Simulation summary

Task: estimate the scalar-relativistic LDA result for a two-atom system of uncharged F and Os in free space (lowest electronic state found, relative to the separate atoms) (remark: not checked against measurements).
Answer: pair interaction energy at an interatomic distance of 0.5 Å 996.1 eV, pair interaction energy at an interatomic distance of 0.6 Å 535.8 eV and pair interaction energy at an interatomic distance of 0.7 Å 293.9 eV

Q: What does scalar-relativistic ωB97M-V give for a two-atom system of uncharged K and Cd in free space (lowest electronic state found, relative to the separate atoms) (remark: not checked against measurements)?
A: The pair interaction energy at an interatomic distance of 0.6 Å is 954.3 eV, the pair interaction energy at an interatomic distance of 0.7 Å is 559.0 eV, the pair interaction energy at an interatomic distance of 0.8 Å is 335.0 eV, the pair interaction energy at an interatomic distance of 0.9 Å is 210.4 eV, the pair interaction energy at an interatomic distance of 1 Å is 138.0 eV and the pair interaction energy at an interatomic distance of 1.1 Å is 93.24 eV.

Q: What does scalar-relativistic r²SCAN give for an isolated pair of neutral Li and O atoms (lowest electronic state found, relative to the separate atoms) (remark: not checked against measurements)?
A: The pair interaction energy at an interatomic distance of 0.05 Å is 5099.0 eV, the pair interaction energy at an interatomic distance of 0.07 Å is 3283.9 eV, the pair interaction energy at an interatomic distance of 0.1 Å is 1995.5 eV, the pair interaction energy at an interatomic distance of 0.125 Å is 1426.5 eV, the pair interaction energy at an interatomic distance of 0.15 Å is 1062.0 eV and the pair interaction energy at an interatomic distance of 0.2 Å is 630.9 eV.

Task: estimate the scalar-relativistic LDA result for a two-atom system of uncharged Si and Zr in free space (lowest electronic state found, relative to the separate atoms) (remark: not checked against measurements).
Answer: pair interaction energy at an interatomic distance of 0.2 Å 10347.7 eV, pair interaction energy at an interatomic distance of 0.25 Å 6350.3 eV, pair interaction energy at an interatomic distance of 0.3 Å 4134.3 eV, pair interaction energy at an interatomic distance of 0.35 Å 2843.7 eV, pair interaction energy at an interatomic distance of 0.4 Å 2046.4 eV and pair interaction energy at an interatomic distance of 0.45 Å 1504.6 eV

Q: What does scalar-relativistic r²SCAN give for a two-atom system of uncharged Be and Ag in free space (lowest electronic state found, relative to the separate atoms) (remark: not checked against measurements)?
A: The pair interaction energy at an interatomic distance of 0.9 Å is 53.59 eV, the pair interaction energy at an interatomic distance of 1 Å is 32.68 eV, the pair interaction energy at an interatomic distance of 1.1 Å is 20.17 eV, the pair interaction energy at an interatomic distance of 1.2 Å is 12.45 eV, the pair interaction energy at an interatomic distance of 1.3 Å is 7.542 eV and the pair interaction energy at an interatomic distance of 1.4 Å is 4.326 eV.

Task: estimate the scalar-relativistic r²SCAN result for a two-atom system of uncharged O and Zn in free space (lowest electronic state found, relative to the separate atoms) (remark: not checked against measurements).
Answer: pair interaction energy at an interatomic distance of 0.125 Å 11406.6 eV, pair interaction energy at an interatomic distance of 0.15 Å 8210.2 eV, pair interaction energy at an interatomic distance of 0.2 Å 4651.9 eV, pair interaction energy at an interatomic distance of 0.25 Å 2907.4 eV, pair interaction energy at an interatomic distance of 0.3 Å 1958.6 eV and pair interaction energy at an interatomic distance of 0.35 Å 1351.2 eV

Q: What does scalar-relativistic Hartree-Fock give for an isolated pair of neutral Ni and Ga atoms (lowest electronic state found, relative to the separate atoms) (remark: not checked against measurements)?
A: The pair interaction energy at an interatomic distance of 0.6 Å is 735.3 eV, the pair interaction energy at an interatomic distance of 0.7 Å is 435.8 eV, the pair interaction energy at an interatomic distance of 0.8 Å is 262.0 eV, the pair interaction energy at an interatomic distance of 0.9 Å is 158.5 eV, the pair interaction energy at an interatomic distance of 1 Å is 98.73 eV and the pair interaction energy at an interatomic distance of 1.1 Å is 61.22 eV.

Task: estimate the scalar-relativistic PBE0 result for a two-atom system of uncharged Mg and Au in free space (lowest electronic state found, relative to the separate atoms) (remark: not checked against measurements).
Answer: pair interaction energy at an interatomic distance of 1.2 Å 48.52 eV, pair interaction energy at an interatomic distance of 1.3 Å 31.13 eV, pair interaction energy at an interatomic distance of 1.4 Å 19.89 eV, pair interaction energy at an interatomic distance of 1.5 Å 12.52 eV, pair interaction energy at an interatomic distance of 1.6 Å 7.620 eV and pair interaction energy at an interatomic distance of 1.8 Å 2.113 eV